formula, system, functional, remark, a_iso(²⁷Al) [MHz], ²⁷Al dipolar hyperfine coupling b (A∥ = a_iso + 2b) [MHz]
aluminium nitride, "zinc–vacancy complex (ZnAl–VAl), charge -1, spin 3/2, about Cs symmetry, nucleus: Al with 4 N at 1.84 to 1.89 Å, 1.84 Å from the atom with the most spin, mean of 2 alike", HSE, the isotropic part lacks core polarization, -9.25, 0.51